With PBEsol, we obtain for Sr2HfRuO6 (space group P4/mmm) an enthalpy of formation of -2.7 eV/atom.
Calculations on In₅AlN₆ (space group Cm) (+2.25% uniaxial strain along [100]) with LDA yield a theoretical min. direct gap of 0.265 eV.